Computed values

Crystal; Space group; Case; Theory; Remark; Result
amorphous indium gallium oxide with an atomic In:Ga ratio of 3:1; -; "Ga atom (bonded to 4 O; 3.38 Å from the defect) at interstitial H (charge -1; as H on metal; nearest metals Ga at 1.6 Å, Ga at 2.9 Å, In at 2.9 Å, In at 3.0 Å and Ga at 3.2 Å)"; r²SCAN; "such values missed their lab check; a learned potential made the glass; usually not the lowest form at this charge"; "⁷¹Ga quadrupolar coupling constant C_Q 24.6 MHz; η_Q 0.28"
AlN(10-10), with one OH on each top Al and one H on each top N; -; band of the umbrella of CH3 bonded to N (6 modes per cell) at the reacting site after the step O-H* + Hf(NMe2)4 → O-Hf(NMe2)3* + HNMe2, 0.9 nm² cell; r2SCAN+rVV10; "noisy force constants; the product may have lower forms"; "ω_harm (lowest mode of the band) 1413 cm⁻¹; maximum harmonic wavenumber among the band's modes 1452 cm⁻¹"
alpha-Al2O3; -; Cu substitutional on Al (CuAl), overall spin moment 2 μB when the defect charge is 0, 1 μB when it is -1; HISS + one-dimensional multiphonon theory with HSE06 coupling; "the carrier changes its orbital on the way; other routes probably dominate; such values missed their lab check badly, and real capture can be far faster"; σ_p(T = 300 K) for direct multiphonon capture of a hole at a defect of charge -1 8.1e-21 cm²
bare Si(111), with adatoms and rest atoms (2×2); -; "Si atom (in ClH2Si; bonded to 2 H and Cl, and to Si of the surface) of reacted SiH2Cl2 (split into ClH2Si (on Si) and Cl (on Si)), coverage 0.65 per nm²"; r2SCAN+rVV10; "the real surface's full reconstruction is left out; other products may be lower"; "bonded Si–H distance 1.48 angstrom; bonded Si–Cl distance 2.07 angstrom; Si–Si bond length to the surface 2.35 angstrom; z − z(top heavy atom of the adsorbate-free surface) 1.2 angstrom"
zinc-blende SiGe; -; Zn substitutional on Si (ZnSi), atomically ordered alloy, net magnetization 1 μB/cell (q = -1), 0 μB/cell (q = -2); HSE06; such values missed their lab check; "effective vibrational energy ħΩ of the charge -1 state along the -1/-2 configuration coordinate 18 meV; Franck–Condon shift d_FC in charge state -2, from the geometry of charge state -1 0.15 eV; Huang–Rhys factor S for relaxation in charge state -2 from the geometry of charge state -1 6.6; effective vibrational energy ħΩ of the charge -2 state along the -1/-2 configuration coordinate 22 meV; emission bandwidth at 0 K for electron capture by a center of charge -1 0.14 eV"
the reaction Al(N(CH3)2)2(EtCp)* → Al(N(CH3)2)2* + (EtCp)* on Al/Ru-terminated RuAl(110); -; -; harmonic transition-state theory on rev-vdW-DF2; "this method missed its lab check on barriers; an adsorbate's ring lies on the surface, and has nearly left its metal"; "base-10 logarithm of the forward reaction rate constant in s⁻¹ at 200 °C 5.9; base-10 logarithm of the forward reaction rate constant in s⁻¹ at 300 °C 7.3; base-10 logarithm of the forward reaction rate constant in s⁻¹ at 400 °C 8.3"
copper grain boundary diffusion in fcc rhodium at the Σ9 (221)[1-10] symmetric tilt GB; -; -; r²SCAN; this method missed its lab check; "energy barrier for migration along [1-10] of the pair formed by Cu on a Rh site and a Rh vacancy 0.85 eV; energy barrier for migration along [11-4] of the pair formed by Cu on a Rh site and a Rh vacancy 0.86 eV; barrier to copper migration by an interstitial or interstitialcy mechanism along [1-10] 0.90 eV; barrier to copper migration by an interstitial or interstitialcy mechanism along [11-4] 1.96 eV"
initially bare NiAl(110), after adsorbing 8.7 O per nm²; -; 0.92 nm² cell; r2SCAN+rVV10; "a rebuilt layer, which a real surface needn't reach; from a provisional projection"; "average ICOHP of the intact Al–Ni back bonds before surface modification (lifted surface Al bonded to 2 added O) -1.43 eV; ICOHP_avg of retained Al–Ni back bonds following the modification step (lifted surface Al coordinated by 2 introduced O) -1.87 eV"
amorphous In-Ga-Zn-O (In:Ga:Zn = 4:1:1); -; "O atom (bonded to 4 In; 2.88 Å from the defect) at an O vacancy holding two H (charge +2; as one H on metal and a hydroxyl; the missing O was bonded to 3 In; nearest metals In at 2.1 Å, In at 2.1 Å, In at 2.2 Å, In at 3.0 Å and In at 3.5 Å)"; HSE06 on r2SCAN geometries; "such values missed their lab check; a learned potential made the glass; the structure isn't a minimum in HSE06"; nuclear quadrupole coupling constant C_Q of ¹⁷O 2.12 MHz
pre-reaction complex of the gas-phase ligand exchange ReCl5 + SiH3N(CH3)2 → Re(N(CH3)2)Cl4 + SiH3Cl; -; triplet spin state; ωB97X-D3(BJ); -; "interatomic distance R(Re-Cl) for the bond cleaved during the reaction 2.30 angstrom; Mayer bond order of the Re–Cl bond broken in the reaction 1.02; interatomic distance R(Si-N) for the bond cleaved during the reaction 1.81 angstrom; Mayer bond order of the Si–N bond broken in the reaction 0.85; Re–N separation for the bond created by the reaction 2.29 angstrom; Mayer bond order (MBO) of the Re–N bond created during the reaction 0.42"
4H-SiC; P63mc; C on Si's site next to N on C's site, 4H polytype, charge -1, on the Si site with 4 C at 1.88 to 1.89 Å and the C site with 4 Si at 1.88 to 1.90 Å, atom: C with 3 C at 1.61 to 1.62 Å, part of the defect; PBEsol ΔSCF on r2SCAN geometries; such values missed their lab check; C 1s core-level shift with respect to the site-averaged pristine bulk value 0.83 eV
Cl diffusion along the coherent interface of Ir(111) with Ru(0001); -; heterointerface cell of 1:1 surface cells at 0°, Ru lattice strained to fit by 0.5% and 0.5%; RPBE; "the same calculation in r2SCAN missed its lab check; an idealized interface; the defect probably lies lower away from the interface"; "barrier to chlorine migration by an interstitial or interstitialcy mechanism along [-101] 1.02 eV; barrier to chlorine migration by an interstitial or interstitialcy mechanism along [1-21] 1.02 eV"
HfZrO4; Pc; F on O's site next to Ta on Hf's site, polar orthorhombic phase, Hf and Zr in alternate (001) planes, charge -1, spin 1/2, on the O site with 2 Hf and 2 Zr at a mean 2.19 Å, about C1 symmetry, nucleus: Zr with 7 O at 2.04 to 2.31 Å, 3.17 Å from the atom with the most spin; r2SCAN on HSE06 geometries; "not checked against measurements; this charge is never the stable one"; C_Q(⁹¹Zr) -25.2 MHz
β-Ga2O3 (space group C2/m) doped with 3.2×10²¹ cm⁻³ I (5.56% substitution on the O sublattice); -; periodic array of neutral dopants, site next to 3 Ga (1 tetrahedral), undoped r2SCAN lattice, no SOC; LAK on r2SCAN geometries; "not checked against measurements; the mass is rough, as the band is strongly mixed"; v_doped/v_undoped (band velocity at the Fermi surface, supercell folding corrected) 0.90
unsaturated Si bond (backing atoms Ge, Ge, O) in the vicinity of the boundary between HfO2/SiO2 and Si0.75Ge0.25(001) constrained to the Si in-plane lattice parameter; -; 0.4 Å into the Si0.75Ge0.25 from interface 4, the lower (001) face of Si0.75Ge0.25 against SiO2, total charge 0, reaction: Si-H + H2S → Si-SH + H2; HSE06; "one path at one site in one model; more than one step, with one saddle converged; the products have a lower arrangement; not checked against measurements"; activation energy of the reverse reaction 1.14 eV
clean m-HfO2(001); -; F atom (bonded to Mo, and to 2 Hf of the surface) of intact adsorbed MoF6, at a coverage of 0.95/nm²; r2SCAN ΔSCF on r2SCAN+rVV10 geometries; "not checked against measurements; the surface is metastable, as it has a lower form; partly dissociated, with a bond stretched by over 18%; at best metastable, as a reacted form is lower; a bond of the surface opens"; "E_B(F 1s) − E_B(F 1s, F bonded to Mo in MoF6 gas) -2.11 eV; initial-state contribution to the F 1s core-level shift relative to F bonded to Mo in gas-phase MoF6 -0.98 eV; core-hole screening part of the F 1s CLS relative to F bonded to Mo in an isolated MoF6 molecule -1.13 eV"